At the r2SCAN level, AgBaMg (space group I4/mmm, No. 139) shows a phonon-limited resistivity at 300 K of 34.0 μΩ cm.
According to PBEsol, Al4CaRhSi2 (space group P4/mmm, No. 123) (lattice parameters set to SrRhAl4Si2 values) has a phonon-limited resistivity at 300 K of 26.3 μΩ cm.
At the PBEsol level, CaNiCN (space group P4/nmm) shows a phonon-limited resistivity at 300 K of 41.9 μΩ cm.
According to r2SCAN, Ca3ZnAl3Sn2 (space group P-62m) has a phonon-limited resistivity at 300 K of 49.8 μΩ cm.
According to PBEsol, AuB3 (space group P-6m2, No. 187) (lattice parameters set to IrB3 values) has a phonon-limited resistivity at 300 K of 8.5 μΩ cm.
According to PBEsol, Al2VZr (space group P4/mmm, No. 123) has a phonon-limited resistivity at 300 K of 29.1 μΩ cm.
At the PBEsol level, HfTaB4 (space group Pmmm) shows a phonon-limited resistivity at 300 K of 7.8 μΩ cm.
At the r2SCAN level, δ-AuSn (space group P63/mmc) (+1% uniaxial strain along [11-20], other dimensions held) shows a phonon-limited resistivity at 300 K of 12.3 μΩ cm. Experimentally, unstrained AuSn (P63/mmc) has a resistivity of 8 μΩ cm (298 K).
At the PBEsol level, Ge2Ta (space group Fddd, No. 70) shows a phonon-limited resistivity at 300 K of 32.3 μΩ cm. Experiment gives Ge2Ta (CrSi2 type, P6222) a resistivity of 35 μΩ cm (298 K).
At the r2SCAN level, CuNiScZn (space group F-43m, No. 216) shows a phonon-limited resistivity at 300 K of 21.7 μΩ cm.
According to r2SCAN, AgAlSr2 (space group Fm-3m, No. 225) (lattice parameters set to Sr2AgZn values) has a phonon-limited resistivity at 300 K of 34.1 μΩ cm.
At the r2SCAN level, AgSi2SrZn (space group I-4m2, No. 119) shows a phonon-limited resistivity at 300 K of 13.7 μΩ cm.
According to r2SCAN, CRhV2 (space group P63/mmc, No. 194) has a phonon-limited resistivity at 300 K of 23.6 μΩ cm.
At the r2SCAN level, CNZr2 (space group P4mm, No. 99) shows a phonon-limited resistivity at 300 K of 18.2 μΩ cm.
According to PBEsol, PtPdNi2Si2 (space group P4mm) (-1.6% uniaxial strain along [001]) has a phonon-limited resistivity at 300 K of 10.6 μΩ cm.
At the r2SCAN level, Ag5Pt3 (space group R-3m, No. 166) shows a phonon-limited resistivity at 300 K of 5.5 μΩ cm.
According to PBEsol, Al3CuIr2Y3 (space group P-62m, No. 189) has a phonon-limited resistivity at 300 K of 37.0 μΩ cm.
According to PBEsol, CuSnY (space group P4/nmm, No. 129) has a phonon-limited resistivity at 300 K of 27.4 μΩ cm.
At the PBEsol level, AlCuTi (space group P4/nmm, No. 129) shows a phonon-limited resistivity at 300 K of 28.5 μΩ cm.
At the r2SCAN level, α-P2W (applied [100]–[010] shear of +1.8%) shows a phonon-limited resistivity at 300 K of 50.2 μΩ cm.
According to r2SCAN, BaCu2Sn (space group R-3m, No. 166) has a phonon-limited resistivity at 300 K of 28.0 μΩ cm.
At the r2SCAN level, InNi3Si2 (space group P6/mmm, No. 191) shows a phonon-limited resistivity at 300 K of 16.9 μΩ cm.
According to r2SCAN, Al2LiTi3 (space group Cmmm, No. 65) (lattice parameters set to Ti3ZnAl2 values) has a phonon-limited resistivity at 300 K of 33.4 μΩ cm.
At the PBEsol level, CaIr4Y (space group F-43m, No. 216) (remark: doubtful) shows a phonon-limited resistivity at 300 K of 127.3 μΩ cm.